Simulation summary

Ba₂TiPbO₆ (P4/mmm, #123); MACE-MPA-0 (machine-learned potential); Voigt–Reuss–Hill shear modulus 69.61 GPa; E_VRH 175.7 GPa; single-crystal elastic constant C11 218.3 GPa; single-crystal elastic constant C12 74.50 GPa; single-crystal elastic constant C13 74.48 GPa; single-crystal elastic constant C33 225.0 GPa
BiTaSe4 (C2/c); PET-MAD-S 1.6 (machine-learned potential) (remark: doubtful: it relaxed to a cell whose proportions differ from the given one's by over 8%); Voigt–Reuss–Hill shear modulus 16.12 GPa; E_VRH 39.95 GPa; total-energy difference E − E_Cmmm -135.4 meV atom⁻¹; Poisson's ratio from the Hill-averaged bulk and shear moduli 0.239; vL (polycrystal) 2.654 km/s; aggregate shear-wave velocity VS 1.554 km/s
L12 MnNi₃; SevenNet-l3i5 (machine-learned potential); Voigt–Reuss–Hill shear modulus 70.03 GPa; E_VRH 186.1 GPa; single-crystal elastic constant C11 235.3 GPa; single-crystal elastic constant C12 153.6 GPa; single-crystal elastic constant C44 100.5 GPa; Poisson's ratio from the Hill-averaged bulk and shear moduli 0.329
LiPtInPb (F-43m, #216); PET-OMat-S (machine-learned potential); Voigt–Reuss–Hill shear modulus 10.52 GPa; E_VRH 29.86 GPa; single-crystal elastic constant C11 70.81 GPa; single-crystal elastic constant C12 57.80 GPa; single-crystal elastic constant C44 14.51 GPa; Poisson's ratio from the Hill-averaged bulk and shear moduli 0.420
ScAuP (P-62m, #189); PET-OMat-S (machine-learned potential); Voigt–Reuss–Hill shear modulus 22.29 GPa; E_VRH 62.51 GPa; single-crystal elastic constant C11 125.2 GPa; single-crystal elastic constant C12 104.7 GPa; single-crystal elastic constant C13 85.78 GPa; single-crystal elastic constant C33 153.8 GPa
Ba2MnVO6 (P4/mmm); MACE-MPA-0 (machine-learned potential); Voigt–Reuss–Hill shear modulus 75.46 GPa; E_VRH 186.9 GPa; single-crystal elastic constant C11 223.2 GPa; single-crystal elastic constant C12 93.75 GPa; single-crystal elastic constant C13 76.60 GPa; single-crystal elastic constant C33 155.7 GPa
ordered Cd₀.₂Zn₀.₈S (I-4m2, #119); MACE-MPA-0 (machine-learned potential); Voigt–Reuss–Hill shear modulus 27.17 GPa; E_VRH 71.72 GPa; single-crystal elastic constant C11 112.1 GPa; single-crystal elastic constant C12 28.91 GPa; single-crystal elastic constant C13 56.42 GPa; single-crystal elastic constant C33 90.09 GPa
Hf₂ZrMoO₈ (P2, #3); PET-OMat-S (machine-learned potential); Voigt–Reuss–Hill shear modulus 40.61 GPa; E_VRH 112.7 GPa; Poisson's ratio from the Hill-averaged bulk and shear moduli 0.387; vL (polycrystal) 5.782 km/s; aggregate shear-wave velocity VS 2.482 km/s; ΘD (elastic) 345.6 K
Ga₃NPAs (P3m1, #156); PET-OMAD-S (machine-learned potential); Voigt–Reuss–Hill shear modulus 42.38 GPa; E_VRH 109.6 GPa; single-crystal elastic constant C11 142.0 GPa; single-crystal elastic constant C12 60.83 GPa; single-crystal elastic constant C13 50.13 GPa; single-crystal elastic constant C33 191.9 GPa
Li₂TaNbO₆ (P4/m, #83); MACE-MPA-0 (machine-learned potential); Voigt–Reuss–Hill shear modulus 92.71 GPa; E_VRH 227.9 GPa; single-crystal elastic constant C11 223.2 GPa; single-crystal elastic constant C12 96.18 GPa; single-crystal elastic constant C13 57.44 GPa; single-crystal elastic constant C33 423.1 GPa
rock salt InN (Fm-3m, #225); GGA-PBE; Voigt–Reuss–Hill shear modulus 94.57 GPa; E_VRH 236.5 GPa; single-crystal elastic constant C11 249.8 GPa; single-crystal elastic constant C12 112.0 GPa; single-crystal elastic constant C44 116.9 GPa; Poisson's ratio from the Hill-averaged bulk and shear moduli 0.250
ordered Sn₀.₅Ge₀.₅S (R-3m, #166); MACE-MPA-0 (machine-learned potential); Voigt–Reuss–Hill shear modulus 25.83 GPa; E_VRH 68.44 GPa; single-crystal elastic constant C11 95.45 GPa; single-crystal elastic constant C12 39.56 GPa; single-crystal elastic constant C13 56.57 GPa; single-crystal elastic constant C33 91.36 GPa
zinc blende ZnTe; PBE+D3(BJ); Voigt–Reuss–Hill shear modulus 23.01 GPa; E_VRH 59.72 GPa; single-crystal elastic constant C11 68.53 GPa; single-crystal elastic constant C12 39.59 GPa; single-crystal elastic constant C44 31.40 GPa [measured: shear modulus = 23 GPa (polycrystal, 298 K), Young's modulus = 61.1 GPa, C11 = 71.34 GPa (cubic, single crystal, 298 K, constant E), C12 = 40.7 GPa (300 K), C44 = 31.1 GPa (cubic, single crystal, 298 K)]
ordered InP₀.₁₂₅As₀.₈₇₅ (R3, #146); PET-OMat-S+D3(BJ) (machine-learned potential); Voigt–Reuss–Hill shear modulus 25.37 GPa; E_VRH 65.90 GPa; single-crystal elastic constant C11 88.62 GPa; single-crystal elastic constant C12 38.80 GPa; single-crystal elastic constant C13 37.43 GPa; single-crystal elastic constant C33 86.51 GPa
HfW2TiSi4 (Pm); SevenNet-0 (machine-learned potential); Voigt–Reuss–Hill shear modulus 38.76 GPa; E_VRH 107.5 GPa; Poisson's ratio from the Hill-averaged bulk and shear moduli 0.387; vL (polycrystal) 4.651 km/s; aggregate shear-wave velocity VS 1.995 km/s; ΘD (elastic) 271.8 K
Zn₄SnSiO₈ (I-4, #82); rigid-ion Morse (force field); Voigt–Reuss–Hill shear modulus 33.08 GPa; E_VRH 90.96 GPa; single-crystal elastic constant C11 139.4 GPa; single-crystal elastic constant C12 100.3 GPa; single-crystal elastic constant C13 115.1 GPa; single-crystal elastic constant C33 163.8 GPa